First-principles data

Cr₂MoO₉ in P4/mmm by LDA => magnetic moment 0.05 μB per atom
MnZnTe₂ in R3m, on the lattice of CoZnTe2 by LDA => magnetic moment 1.10 μB per atom
NiCl₂, freestanding sheet by HSE06 => magnetic moment 0.67 μB per atom
ScAg₂CoF₇ in Imma by PBE+U => magnetic moment 0.00 μB per atom